Calculated properties

| crystal | symmetry | theory | result | experimental value |
|---|---|---|---|---|
| triclinic Cl₃KTi | P1 | r2SCAN+U+rVV10 shifted to the HSE06 gap | refractive index at 589 nm (at 53° from b) 1.73; refractive index at 589 nm (at 24° from c) 1.75; refractive index at 589 nm (along a) 1.86 | - |
| CsGa(SeO3)2 | C2/m | r2SCAN shifted to the HSE06 gap | refractive index at 589 nm (at 5° from a) 1.73; refractive index at 589 nm (nearly perpendicular to the ab plane) 1.83; refractive index at 589 nm (along b) 1.84 | - |
| orthorhombic AsS | P2₁2₁2₁ | r2SCAN+rVV10 shifted to the HSE06 gap | refractive index at 589 nm (along a) 2.97; refractive index at 589 nm (along b) 2.86; refractive index at 589 nm (along c) 2.52 | AsS (realgar, P21/c): refractive index 2.68 (at 589 nm, anisotropic crystal), refractive index 2.68 (biaxial crystal) |
| triclinic Ca₂CrNb₂O₈ | P1̄ | r2SCAN+U shifted to the HSE06 gap | refractive index at 589 nm (at 16° from c) 2.15; refractive index at 589 nm (at 38° from b) 2.18; refractive index at 589 nm (at 44° from a) 2.27 | - |